* Mn3P4 (space group Immm): PBEsol average volume per atom 12 A^3/atom
* Hf2NbS3Te3 (space group P3m1), -1% biaxial strain in the (0001) plane: rev-vdW-DF2 average volume per atom 24 A^3/atom